Computed values

r²SCAN+SOC gives CoRuAu2 (I-4m2) (on the lattice of RuRhAu2) a calculated electronic band gap of 0.00 eV.

HSE06 predicts that MoRh2Al intermetallic (I4/mmm) has a calculated electronic band gap of 0.00 eV.

When AgInTe2 (I-42d) is measured, the band gap is 0.99 eV (300 K, indirect, absorption). optB88-vdW gives silver indium telluride (C2/m) a calculated electronic band gap of 0.00 eV.

BLYP predicts that RbCsCaH4 (rubidium cesium calcium hydride) (I4mm) has a calculated electronic band gap of 3.28 eV.

M06-HF predicts that yttrium oxytelluride (I4/mmm) has a calculated electronic band gap of 6.52 eV.

HISS+SOC predicts that pyrite-type platinum pernitride has a calculated electronic band gap of 3.60 eV.

Experiment gives Mg0.5Zn0.5O (alloy) a band gap of 4.5 eV (film, metastable solid solution). LAK predicts that MgZnO2 (magnesium zinc oxide) (R-3m) (-0.8% uniaxial strain along [0001]) has a calculated electronic band gap of 3.26 eV.

In the lab, SnZr3 (Pm-3n) shows a band gap of 0 eV (A15, a metal, no gap). HSE06 predicts that A15 SnZr3 has a calculated electronic band gap of 0.00 eV.